Computed values

La2TaNbO8 in C2, +1.6% biaxial strain in the (100) plane by SCAN (remark: doubtful) → hole mass (harmonic mean over directions) 1.769 m_e
SnTiO3 in R-3c by DFT-r2SCAN → hole mass (harmonic mean over directions) 0.440 m_e, median energy of the optical transitions 4.967 eV
SbGa3Se4Te2 in Cm, -0.8% [100] uniaxial strain by DFT-PBEsol (remark: doubtful) → hole mass (harmonic mean over directions) 0.537 m_e
ZnGa2GeO6 in R3 by TASK → hole mass (harmonic mean over directions) 1.944 m_e
RbCuMgS2 in Cmme by TM (remark: doubtful) → hole mass (harmonic mean over directions) 0.888 m_e
BaScAgSe3 in P21/m by WC → hole mass (harmonic mean over directions) 0.437 m_e
alpha-cristobalite SiO2, +3% shear deformation between [001] and [110] by DFT-PBEsol → hole mass (harmonic mean over directions) 1.797 m_e, energy relative to the unstrained cell 2.987 meV/atom, shear stress 2.131 GPa
CaAt2 in P-3m1, +3% biaxial strain in the (0001) plane, other dimensions held by DFT (LDA) → hole mass (harmonic mean over directions) 0.633 m_e
InAl7As7P in Cm by DFT-PBEsol → hole mass (harmonic mean over directions) 0.250 m_e
HfO2 in P42/nmc, -0.8% uniaxial strain along [110] by DFT-r2SCAN (remark: doubtful) → hole mass (harmonic mean over directions) 1.230 m_e
AlGaV2O8 in P-1 by DFT-r2SCAN (remark: doubtful) → hole mass (harmonic mean over directions) 2.300 m_e
InGaF6 in R-3 by MN15-L → hole mass (harmonic mean over directions) 2.956 m_e
MgBe3Ge4P8 in C2, biaxially strained by -0.75% in the (001) plane by DFT-PBEsol → hole mass (harmonic mean over directions) 0.304 m_e, energy relative to the unstrained cell 1.241 meV/atom, mean in-plane stress, positive in tension -1.373 GPa
CO2 in P42/mnm by HSE06+D3 (remark: doubtful) → hole mass (harmonic mean over directions) 3.481 m_e
CsKCa2As2 in P4mm by LDA+SOC → hole mass (harmonic mean over directions) 0.642 m_e, shear modulus (Hill average) 9.20 GPa, Young's modulus (Hill average) 24.63 GPa, elastic constant C11 50.04 GPa, elastic constant C12 7.74 GPa
Ruddlesden-Popper Sr2TiO4 in I4/mmm by WC → hole mass (harmonic mean over directions) 1.483 m_e
zircon-type ScPO4, +1.6% [100] uniaxial strain by mBJ (remark: doubtful) → hole mass (harmonic mean over directions) 3.284 m_e
Ti2SnSiO8 in Imm2 by DFT-PBEsol → hole mass (harmonic mean over directions) 1.738 m_e
C16H10ZnN4S4 in C2 by r²SCAN+D3(BJ)-ATM → hole mass (harmonic mean over directions) 4.209 m_e
RuAgF6 in R-3, -2.4% [0001] uniaxial strain by DFT-r2SCAN (remark: doubtful) → hole mass (harmonic mean over directions) 1.449 m_e
HgPb4SSe4 in I4/m by DFT-r2SCAN (remark: doubtful: the gap is so narrow that the bands may be inverted) → hole mass (harmonic mean over directions) 0.238 m_e
C4H6O2Se2 in P-1 by r²SCAN+D3(BJ) → hole mass (harmonic mean over directions) 3.153 m_e
C10H14O4Pd in P-1 by r²SCAN+rVV10 → hole mass (harmonic mean over directions) 1.929 m_e
monoclinic Ba2BiTaO6 by HLE16 (remark: doubtful) → hole mass (harmonic mean over directions) 0.457 m_e